Calculated properties

With r²SCAN, we obtain for a Zn atom (bonded to 4 O and 1 H; to 5 O without the defect; 1.75 Å from the defect) at interstitial H (charge -1; as H on metal; nearest metals Zn at 1.6 Å, Zn at 1.8 Å, Ga at 2.6 Å, Zn at 2.7 Å and In at 3.2 Å) in amorphous InGaZnO4 (remark: such values missed their lab check; a learned potential made the glass; usually not the lowest form at this charge) a ⁶⁷Zn quadrupole coupling C_Q (eQV_zz/h) of -15.0 MHz and a quadrupolar asymmetry of 0.74.
Calculations on an O atom (bonded to 1 In, 2 Ga and 1 Zn; 3.58 Å from the defect) at interstitial H (charge +1; as a hydroxyl; nearest metals Zn at 2.3 Å, Zn at 2.4 Å, Zn at 2.8 Å, In at 2.9 Å and Zn at 2.9 Å) in amorphous In-Ga-Zn-O (In:Ga:Zn = 4:2:3) with r²SCAN (remark: not checked against measurements; a learned potential made the glass; without the cell's charged background, about 0.2 eV higher per unit of positive charge; with the core hole its sign may differ) yield a ΔEB(O 1s, initial state) with respect to the pristine-film O average of 0.11 eV and an initial-state O 1s core-level binding energy shift relative to the same atom in the defect-free structure of 0.04 eV.
Calculations on Ti at the Zn position in B4 OZn (+2 charge state, excluding phonon scattering by free carriers, isotropic average) with HSE06 (partly with r2SCAN force constants) + T-matrix and Boltzmann transport (remark: the same calculation in r2SCAN missed its lab check on dopants that give free carriers; the defect's scattering is probably a little low) yield a number density of defects degrading the 300 K lattice thermal conductivity by 10% of 3.1e+19 per cm³ and a number density of defects degrading the 300 K lattice thermal conductivity by 50% of 4.7e+20 per cm³.
With a collision-limit estimate on CCSD(T)//PBE0-D3(BJ), we obtain for the gas-phase reaction BCl2(iPr-amd) → BCl2 + iPr-amd (iPr-amd: N,N'-diisopropylacetamidinato) (remark: not checked against measurements) an upper limit of log10 k∞ (k∞ in s⁻¹) at 200 °C of -37.2, an upper limit of log10 k∞ (k∞ in s⁻¹) at 300 °C of -27.1 and an upper limit of log10 k∞ (k∞ in s⁻¹) at 400 °C of -20.0.